DFT results

Ba₃CuTa₂O₉ (C2/m, No. 12)
functional: HSE
largest sphere-integrated Cu moment magnitude: 0.79 Bohr magnetons

Na₄HgF₇ (Cm, No. 8)
functional: HSE
largest sphere-integrated Hg moment magnitude: 0.23 Bohr magnetons
largest sphere-integrated F moment magnitude: 0.18 Bohr magnetons

MnTaO₄ (P2/c, No. 13)
functional: HSE
largest sphere-integrated Mn moment magnitude: 3.32 Bohr magnetons

C₄H₈Br₂CuN₂O₄ (C2/c, No. 15)
functional: HSE
largest sphere-integrated Cu moment magnitude: 0.70 Bohr magnetons